Relaxed structures from a DFT study of these cases:
- solid La(C5Me5)2(C5HMe4) (C5HMe4 has SMILES Cc1c(C)c(C)[cH-]c1C); molecular crystal, hypothetical packing copied from the Dy analogue
- gaseous La(C5Me5)2(C5HMe4) (C5HMe4 has SMILES Cc1c(C)c(C)[cH-]c1C); hypothetical packing copied from the Dy analogue

They can include metastable forms, forms that only their symmetry keeps from distorting, and reference structures, such as a clean host or a free molecule. Many lattices were held, and may come from another functional.

The crystal (LaC29H43), relaxed in rev-vdW-DF2 with the lattice free:
{"group": "P-1", "cell": {"a": 9.797, "b": 14.321, "c": 18.134, "alpha": 85.6, "beta": 83.52, "gamma": 84.26}, "sites": [["C", "2i", 0.0008, 0.6286, 0.7559], ["C", "2i", 0.0135, 0.2267, 0.5115], ["C", "2i", 0.0219, 0.3239, 0.3853], ["C", "2i", 0.0247, 0.5844, 0.581], ["C", "2i", 0.0352, 0.1385, 0.8706], ["C", "2i", 0.0363, 0.3054, 0.3087], ["C", "2i", 0.038, 0.236, 0.428], ["C", "2i", 0.0387, 0.2784, 0.7998], ["C", "2i", 0.0404, 0.2115, 0.9196], ["C", "2i", 0.0408, 0.1794, 0.7965], ["C", "2i", 0.042, 0.0359, 0.895], ["C", "2i", 0.0433, 0.2983, 0.8756], ["C", "2i", 0.0453, 0.0604, 0.3947], ["C", "2i", 0.0534, 0.3492, 0.7346], ["C", "2i", 0.0619, 0.163, 0.3776], ["C", "2i", 0.0647, 0.1909, 0.9998], ["C", "2i", 0.0662, 0.2065, 0.304], ["C", "2i", 0.0719, 0.1557, 0.2343], ["C", "2i", 0.0764, 0.3919, 0.8975], ["C", "2i", 0.0775, 0.1273, 0.7272], ["C", "2i", 0.152, 0.6408, 0.9371], ["C", "2i", 0.2502, 0.8896, 0.2211], ["C", "2i", 0.2599, 0.6577, 0.9857], ["C", "2i", 0.2612, 0.7401, 0.3146], ["C", "2i", 0.262, 0.496, 0.0632], ["C", "2i", 0.2683, 0.527, 0.4162], ["C", "2i", 0.279, 0.4389, 0.2936], ["C", "2i", 0.2872, 0.038, 0.509], ["C", "2i", 0.3109, 0.5909, 0.0405], ["C", "2i", 0.3172, 0.8059, 0.2528], ["C", "2i", 0.3209, 0.7575, 0.5596], ["C", "2i", 0.3215, 0.0195, 0.1179], ["C", "2i", 0.336, 0.8194, 0.9246], ["C", "2i", 0.3365, 0.467, 0.3558], ["C", "2i", 0.3421, 0.9278, 0.1629], ["C", "2i", 0.3427, 0.8785, 0.7012], ["C", "2i", 0.3501, 0.6453, 0.7526], ["C", "2i", 0.3503, 0.7311, 0.9747], ["C", "2i", 0.369, 0.3217, 0.1895], ["C", "2i", 0.3811, 0.0966, 0.4579], ["C", "2i", 0.3841, 0.3849, 0.2498], ["C", "2i", 0.3954, 0.0949, 0.8715], ["C", "2i", 0.4073, 0.2474, 0.9889], ["C", "2i", 0.409, 0.0026, 0.3374], ["C", "2i", 0.4172, 0.531, 0.6071], ["C", "2i", 0.4265, 0.2093, 0.5571], ["C", "2i", 0.434, 0.2774, 0.7604], ["C", "2i", 0.4356, 0.6201, 0.0611], ["C", "2i", 0.4397, 0.8093, 0.5739], ["C", "2i", 0.4412, 0.077, 0.3849], ["C", "2i", 0.4471, 0.8651, 0.6346], ["C", "2i", 0.4506, 0.1701, 0.4817], ["C", "2i", 0.454, 0.7942, 0.2159], ["C", "2i", 0.4615, 0.7059, 0.0194], ["C", "2i", 0.4703, 0.871, 0.1623], ["C", "2i", 0.4717, 0.4394, 0.8899], ["C", "2i", 0.4798, 0.4355, 0.3483], ["C", "2i", 0.4908, 0.6149, 0.7167], ["H", "2i", 0.0089, 0.8451, 0.4679], ["H", "2i", 0.0109, 0.5533, 0.1008], ["H", "2i", 0.0174, 0.1539, 0.6808], ["H", "2i", 0.0194, 0.524, 0.6223], ["H", "2i", 0.0245, 0.8358, 0.965], ["H", "2i", 0.03, 0.5927, 0.263], ["H", "2i", 0.0321, 0.9919, 0.849], ["H", "2i", 0.0331, 0.8562, 0.7783], ["H", "2i", 0.0363, 0.4291, 0.464], ["H", "2i", 0.0396, 0.9806, 0.06], ["H", "2i", 0.0459, 0.0401, 0.4543], ["H", "2i", 0.0523, 0.5612, 0.7375], ["H", "2i", 0.0524, 0.3166, 0.6816], ["H", "2i", 0.0552, 0.9557, 0.6213], ["H", "2i", 0.0574, 0.6172, 0.9684], ["H", "2i", 0.0649, 0.0517, 0.7371], ["H", "2i", 0.0734, 0.6595, 0.787], ["H", "2i", 0.0758, 0.7252, 0.4683], ["H", "2i", 0.087, 0.388, 0.2031], ["H", "2i", 0.091, 0.2533, 0.0249], ["H", "2i", 0.1018, 0.2438, 0.5398], ["H", "2i", 0.1161, 0.3858, 0.9523], ["H", "2i", 0.12, 0.1952, 0.1852], ["H", "2i", 0.1223, 0.7036, 0.9017], ["H", "2i", 0.1254, 0.014, 0.3643], ["H", "2i", 0.1304, 0.0861, 0.2392], ["H", "2i", 0.1328, 0.5839, 0.5558], ["H", "2i", 0.1413, 0.0114, 0.9171], ["H", "2i", 0.1467, 0.9201, 0.2384], ["H", "2i", 0.1516, 0.3823, 0.7316], ["H", "2i", 0.1518, 0.1363, 0.0045], ["H", "2i", 0.1557, 0.7642, 0.3368], ["H", "2i", 0.1582, 0.4196, 0.8571], ["H", "2i", 0.1655, 0.5585, 0.4041], ["H", "2i", 0.1719, 0.4537, 0.2833], ["H", "2i", 0.175, 0.4827, 0.0333], ["H", "2i", 0.1875, 0.1329, 0.7068], ["H", "2i", 0.1927, 0.5849, 0.8996], ["H", "2i", 0.1957, 0.0786, 0.5353], ["H", "2i", 0.2118, 0.0434, 0.1158], ["H", "2i", 0.2292, 0.4869, 0.1235], ["H", "2i", 0.249, 0.8203, 0.8909], ["H", "2i", 0.2513, 0.9818, 0.4802], ["H", "2i", 0.2513, 0.8044, 0.526], ["H", "2i", 0.2553, 0.4873, 0.471], ["H", "2i", 0.2572, 0.7348, 0.6105], ["H", "2i", 0.2588, 0.8328, 0.702], ["H", "2i", 0.2597, 0.6674, 0.2976], ["H", "2i", 0.272, 0.338, 0.1642], ["H", "2i", 0.2777, 0.6716, 0.7121], ["H", "2i", 0.2953, 0.9521, 0.7003], ["H", "2i", 0.3057, 0.5848, 0.7851], ["H", "2i", 0.3094, 0.1505, 0.8741], ["H", "2i", 0.3127, 0.5641, 0.622], ["H", "2i", 0.3188, 0.8843, 0.9555], ["H", "2i", 0.3253, 0.1939, 0.5861], ["H", "2i", 0.3255, 0.7334, 0.3614], ["H", "2i", 0.3306, 0.5851, 0.4237], ["H", "2i", 0.3385, 0.2727, 0.0375], ["H", "2i", 0.3403, 0.9536, 0.3682], ["H", "2i", 0.3446, 0.0032, 0.5542], ["H", "2i", 0.3461, 0.4402, 0.0507], ["H", "2i", 0.3462, 0.285, 0.8038], ["H", "2i", 0.3495, 0.2623, 0.9402], ["H", "2i", 0.3513, 0.7002, 0.7918], ["H", "2i", 0.3539, 0.6953, 0.5277], ["H", "2i", 0.3585, 0.0308, 0.2877], ["H", "2i", 0.3667, 0.0409, 0.8368], ["H", "2i", 0.3691, 0.0763, 0.1412], ["H", "2i", 0.3698, 0.0149, 0.0601], ["H", "2i", 0.37, 0.2454, 0.2101], ["H", "2i", 0.3816, 0.4035, 0.8808], ["H", "2i", 0.3872, 0.8651, 0.7548], ["H", "2i", 0.3924, 0.2566, 0.7104], ["H", "2i", 0.4009, 0.0606, 0.9279], ["H", "2i", 0.4131, 0.4539, 0.6171], ["H", "2i", 0.4247, 0.1706, 0.9985], ["H", "2i", 0.4299, 0.8283, 0.8857], ["H", "2i", 0.4303, 0.2865, 0.5542], ["H", "2i", 0.4329, 0.5061, 0.9156], ["H", "2i", 0.4425, 0.5446, 0.5466], ["H", "2i", 0.4547, 0.3239, 0.1445], ["H", "2i", 0.471, 0.3476, 0.746], ["H", "2i", 0.475, 0.5402, 0.1652], ["H", "2i", 0.4949, 0.8209, 0.4064], ["H", "2i", 0.4963, 0.0398, 0.6841], ["La", "2i", 0.232, 0.7586, 0.122], ["La", "2i", 0.3104, 0.2623, 0.3635]]}

A free molecule (29 C, 43 H and 1 La atoms), relaxed in rev-vdW-DF2:
73
pbc="F F F"
H -3.193 -2.491 -0.496
H -3.871 -2.936 1.074
H -2.494 -3.841 0.42
H -4.519 -0.583 1.299
H -3.668 0.406 0.11
H -3.86 0.997 1.774
H 0.92 -3.56 1.694
H -0.671 -4.328 1.504
H -0.101 -3.845 3.107
H 1.52 1.816 3.479
H -0.17 2.31 3.714
H 1.077 3.527 3.406
H -1.992 4.281 1.632
H -2.16 2.772 2.54
H -2.84 2.909 0.905
H 3.654 2.024 0.156
H 3.222 1.344 1.741
H 3.415 3.09 1.551
H -1.691 4.294 -1.313
H -2.232 2.629 -1.549
H -0.875 3.263 -2.503
H 2.244 4.099 -1.585
H 1.291 3.107 -2.696
H 2.752 2.444 -1.94
H -1.468 -3.705 -1.576
H -0.132 -4.156 -0.499
H 0.037 -4.339 -2.25
H 3.406 -2.971 -1.168
H 2.112 -3.695 -0.194
H 2.936 -2.223 0.36
H -1.65 -1.613 -4.14
H -2.178 -0.281 -3.105
H -2.423 -1.963 -2.584
H 3.906 -0.953 -2.405
H 3.607 0.249 -1.146
H 3.268 0.64 -2.845
H 0.299 0.241 -4.726
H 1.459 1.291 -3.893
H -0.28 1.454 -3.58
H -1.453 0.879 3.023
H 1.749 -0.88 3.054
H 0.703 -0.175 4.304
H 0.886 -1.938 4.173
C -2.001 -1.894 1.234
C -2.381 -0.566 1.598
C -0.783 -2.202 1.904
C -2.922 -2.836 0.516
C -3.66 0.099 1.175
C -0.125 -3.543 2.045
C 0.74 2.509 3.13
C -1.979 3.179 1.535
C 3.031 2.183 1.048
C -1.329 3.267 -1.502
C 1.87 3.073 -1.766
C -0.378 -3.687 -1.459
C 2.533 -2.738 -0.532
C -1.717 -1.285 -3.085
C 3.207 -0.157 -2.091
C 0.528 0.726 -3.76
C -1.418 -0.082 2.519
C 0.52 2.424 1.649
C -0.676 2.727 0.945
C 1.578 2.327 0.696
C -0.358 2.826 -0.444
C 1.047 2.632 -0.592
C 0.187 -2.307 -1.61
C 1.518 -1.923 -1.282
C -0.371 -1.278 -2.42
C 1.816 -0.706 -1.973
C 0.649 -0.311 -2.683
C -0.408 -1.064 2.682
C 0.786 -1.006 3.591
La -0.05 0.022 0.106

A free molecule (29 C, 43 H and 1 La atoms), relaxed in rev-vdW-DF2:
73
pbc="F F F"
H -1.393 -1.215 -3.647
H -2.904 -2.115 -3.478
H -1.355 -2.933 -3.2
H -3.947 0.138 -2.739
H -2.48 1.115 -2.63
H -3.792 1.354 -1.457
H -0.921 -4.284 0.403
H -0.738 -4.203 -1.362
H -2.325 -4.519 -0.648
H -0.52 0.407 3.796
H -2.218 0.792 3.446
H -1.186 1.971 4.279
H -3.361 3.513 1.573
H -3.59 1.828 2.056
H -3.718 2.288 0.346
H 2.642 2.349 2.289
H 1.776 1.158 3.279
H 1.528 2.886 3.557
H -1.198 4.644 -1.021
H -2.431 3.396 -1.299
H -0.826 3.253 -2.045
H 1.267 4.646 -0.231
H 1.763 3.254 -1.2
H 2.516 3.547 0.381
H 0.863 -1.961 -3.373
H 0.819 -3.362 -2.288
H 2.342 -2.874 -3.05
H 2.687 -3.744 0.913
H 1.341 -4.073 -0.194
H 1.033 -3.359 1.401
H 3.293 0.152 -3.43
H 2.479 1.551 -2.711
H 1.533 0.286 -3.526
H 3.836 -1.832 2.105
H 2.299 -1.271 2.769
H 3.566 -0.096 2.358
H 4.85 0.791 -0.284
H 3.828 1.657 0.868
H 3.718 2.017 -0.867
H -3.311 0.101 0.952
H -1.181 -2.711 2.411
H -2.518 -1.611 2.823
H -2.854 -3.234 2.185
C -1.994 -1.63 -1.59
C -2.659 -0.458 -1.117
C -1.727 -2.471 -0.474
C -1.895 -1.991 -3.043
C -3.239 0.591 -2.021
C -1.395 -3.932 -0.523
C -1.202 1.213 3.473
C -3.155 2.468 1.274
C 1.678 2.128 2.766
C -1.358 3.554 -1.124
C 1.566 3.583 -0.165
C 1.415 -2.49 -2.583
C 1.723 -3.352 0.538
C 2.396 0.464 -2.862
C 3.083 -1.026 2.029
C 3.837 1.208 -0.134
C -2.801 -0.589 0.289
C -0.802 1.802 2.151
C -1.676 2.269 1.129
C 0.537 2.161 1.793
C -0.873 2.82 0.093
C 0.491 2.792 0.519
C 1.753 -1.604 -1.422
C 1.915 -1.991 -0.063
C 2.272 -0.28 -1.563
C 2.557 -0.918 0.628
C 2.823 0.118 -0.31
C -2.191 -1.803 0.698
C -2.181 -2.363 2.093
La -0.113 0.026 0.012
